Simulation summary

| Compound | Space group | Case | Method | Remark | Result |
|---|---|---|---|---|---|
| strontium manganese nitride (Sr$_2$MnN$_2$) | C2/m | - | r2SCAN with spin–orbit coupling | - | Mn orbital magnetic moment (spin quantization axis along [−0.07 0 1]) 0.008 μB |
| tungsten technetium telluride (WTcTe$_4$) | P1 | - | HSE06 | - | calculated direct gap E$_g$^dir 0.31 eV; calculated electronic band gap E$_g$ with SOC included 0.06 eV; calculated spin-orbit-corrected direct band-gap energy 0.29 eV |
| calcium magnesium vanadium fluoride (CaMg$_2$VF$_8$) | Cmmm | - | r2SCAN with spin–orbit coupling | - | magnetocrystalline anisotropy constant 0.0011 MJ/m³; E$_{MAE}$ 0.0010 meV per magnetic atom |
| amorphous InGaZnO4 | - | Ni on Zn's site, mean over sites, Fermi level at the valence band's top, against fcc Ni and hcp Zn | r2SCAN | the same calculation in HSE06 failed its lab check; a learned potential made the glass | formation energy for q = +1 0.64 eV; formation energy for q = 0 1.25 eV |
| Pd3Au3Al2 | P-62m | 197Au Mössbauer spectrum | r2SCAN | - | electric quadrupole splitting at the gold nucleus -0.92 mm/s; main component V$_{zz}$ of the EFG tensor at Au -8.52 ×10²¹ V/m²; η$_Q$(Au) 0.36 |
| Pt-Cu-Au compound Pt$_2$Cu$_3$Au$_2$ | C2/m | - | r2SCAN | - | main component V$_{zz}$ of the EFG tensor at Pt -4.76 ×10²¹ V/m²; η$_Q$(Pt) 0.19; main component V$_{zz}$ of the EFG tensor at Au 8.17 ×10²¹ V/m²; η$_Q$(Au) 0.61; Au quadrupolar coupling constant C$_Q$ (absolute value) 108 MHz; highest-frequency Au NQR line 57.3 MHz |
| non-crystalline HfO$_2$ | - | calcium replacing hafnium, mean over sites, Fermi level at the valence band's top, against fcc Ca and hcp Hf | r2SCAN | the same calculation in HSE06 failed its lab check; a learned potential made the glass | formation energy for q = 0 5.40 eV; formation energy for q = -1 6.65 eV; formation energy for q = -2 7.07 eV |
| MgHf2O5 | Cmcm | Mg on Hf's site, in the growth that favours it most | r2SCAN with HSE06 band edges | further charges may be stable | charge-state 0 formation energy (E$_F$ at the VB maximum) 3.07 eV; charge-state -1 formation energy (E$_F$ at the VB maximum) 4.79 eV; charge-state -2 formation energy (E$_F$ at the VB maximum) 6.59 eV |
| CsGa7 | R-3m | - | HSE06 with spin–orbit coupling | - | Seebeck coefficient α at room temperature without doping -35 μV K⁻¹ |
| RbAu(SeO4)2 | C2/m | at 300 K | r2SCAN | - | % of heat-carrying phonon scattering from 4ph processes 17; wave-like tunneling share of κ$_L$ in percent 17 |
| Ti2CS | P63/mmc | - | r2SCAN with spin–orbit coupling | The undoped crystal's own electrons and holes change the coefficient by 10 μV/K or more up to 10²¹ per cm³ at 300 K, up to 10²¹ at 600 K and up to 10²¹ at 900 K, and the second set's often at heavier doping and lower temperature too. Those values hang on the overlap, and on giving electrons and holes the same relaxation time. r2SCAN can close a real gap | relaxation-time-normalized electrical conductivity of the undoped crystal parallel to the a axis at room temperature 160 ×10¹⁸ per Ω m s |
| calcium platinum boride (CaPt$_2$B) | P6$_2$22 | - | r2SCAN | - | main component V$_{zz}$ of the EFG tensor at Pt 25.0 ×10²¹ V/m²; η$_Q$(Pt) 0.82 |
| CaCoZn | Cm | - | r2SCAN with spin–orbit coupling | - | magnetocrystalline anisotropy constant 0.047 MJ/m³; E$_{MAE}$ 0.017 meV per magnetic atom |
| Sr-Pd-Au compound Sr$_3$Pd$_3$Au | C2/m | 197Au Mössbauer spectrum | r2SCAN | - | electric quadrupole splitting at the gold nucleus 2.86 mm/s; main component V$_{zz}$ of the EFG tensor at Au 26.7 ×10²¹ V/m²; η$_Q$(Au) 0.21 |
| Pt2AuTe3 | P-3m1, No. 164 | - | r2SCAN | - | main component V$_{zz}$ of the EFG tensor at Au -4.01 ×10²¹ V/m²; η$_Q$(Au) 0.00; Au quadrupolar coupling constant C$_Q$ (absolute value) 53.0 MHz; highest-frequency Au NQR line 26.5 MHz |
| Rh(001)/LiAlO$_2$(100) | - | - | r2SCAN+rVV10 with HSE06 band edges | - | electron barrier height 3.41 eV |